crystal	system	method	remark	mean Pt 4f XPS binding-energy shift (initial-state approximation, referenced to the mean line position inside the electrode) [eV]	lowest Pt 4f binding energy shift in the initial-state approximation, relative to the average binding energy in the electrode interior [eV]	maximum initial-state ΔE<sub>B</sub>(Pt 4f) relative to the mean E<sub>B</sub> inside the electrode [eV]
amorphous SiO2 between Pt(111) electrodes	model's 45 Pt atoms bonded to twelve Pt in the electrode in a stack	PBEsol on r²SCAN geometries	atoms' shifts narrowly missed their lab check; one small model of the interface; the stack has a lower, rebuilt form	-0.04	-0.19	0.12